Crystal	Case	Functional	Remark	Result
amorphous SiO2 with a surface Si-CH3 density of 4.1 nm⁻²	etch step (*O)2Si(CH3)2 + HCl(g) → (*O)2SiCl(CH3) + CH4(g) (HCl replacing CH3), at the Si that starts bonded to O at 1.64, O at 1.65, C at 1.84 and C at 1.85 Å, whose 1.84 Å bond breaks, 1.45 nm² cell	HSE06-D3(BJ)//r²SCAN+rVV10 with a ωB97M-V cluster correction	not checked against measurements; one patch of a glass that a learned potential made; one site of one small amorphous model	adsorption energy E_ads before reaction (negative = exothermic) -0.30 eV
stepped Si(001)-2x1:Cl surface, SB steps, rebonded edge structure	reaction H2(g) + Cl* → H* + HCl(g) (exchange with a surface group; the two bonds swap partners) at a surface Si atom that is rebonded to a step, 4.73 nm² cell	ωB97M-V//r²SCAN+rVV10 with a CCSD(T) cluster correction	not checked against measurements	E_ads before reaction (negative = bound) -0.13 eV; overall reaction energy, from separated reactants to separated products 0.68 eV; ΔE_rxn from the separated reactants to the adsorbed products, prior to desorption 0.71 eV
Si3N4(0001) (β phase) covered by NH2 at 6.0 per nm² and NH at 6.0 per nm²	etch step (*N)SiF3 + PF5(g) → *N(PF4) + SiF4(g) (PF5 breaking the last Si-N back bond; once the site has reacted with 2 HF; the site also has a dative bond), 1.50 nm² cell	ωB97M-V//r²SCAN+rVV10	not checked against measurements; the reference surface relaxed to a lower form	E_ads before reaction (negative = bound) -0.32 eV
Si(001)-2×1 with H background coverage around the reaction site and one Ge surface atom at the nearest like site not bonded to that site	reaction SiH2Cl2(g) → SiH2Cl* + Cl* (dissociative adsorption) at the two atoms of one dimer (bare Si and bare Si), 2.36 nm² cell	HSE06-D3(BJ)//r²SCAN+rVV10 with a CCSD(T) cluster correction	not checked against measurements	E_ads before reaction (negative = bound) -0.39 eV; E_rxn (product vs. separated reactants) -2.35 eV
GaN(10-10) clean surface	reaction Ga(CH3)3(g) → Ga(CH3)2* + CH3* (dissociative adsorption; Ga(CH3)2 goes to the N atom and CH3 to the Ga atom) at two top atoms that surface each other across a trough (bare Ga and bare N), 1.32 nm² cell	r²SCAN+rVV10	not checked against measurements	E_ads before reaction (negative = bound) -1.67 eV; E_rxn (product vs. separated reactants) -2.01 eV
unpassivated Co(0001) surface	reaction EtSH → SEt* + H* (dissociative adsorption), 0.84 nm² cell	RPBE//r²SCAN+rVV10	not checked against measurements	E_ads before reaction (negative = bound) -0.35 eV; E_rxn (product vs. separated reactants) -1.11 eV; E_rxn at the most stable site found (product vs. separated reactants) -1.24 eV
otherwise H-passivated 4H-SiC(0001) surface with bilayer-high steps	reaction GeH4(g) → GeH3* + H* (dissociative adsorption; GeH3 goes to the C atom and H to the Si atom) at an atom of a step's edge and the lower terrace's nearest (bare C and bare Si), 2.62 nm² cell	RPBE//r²SCAN+rVV10	not checked against measurements	E_ads before reaction (negative = bound) 0.14 eV; E_rxn (product vs. separated reactants) -2.28 eV
clean Ge(001)-(2×1) surface	reaction Si3H8(g) → Si2H5* + SiH3* (dissociative adsorption; the two halves go to facing atoms of two dimer rows) at whichever two nearby dimer atoms give the lowest path (bare Ge and bare Ge), 2.56 nm² cell	r²SCAN+rVV10	not checked against measurements	E_ads before reaction (negative = bound) -0.68 eV; E_rxn (product vs. separated reactants) -1.64 eV; E_rxn at the most stable site found (product vs. separated reactants) -2.15 eV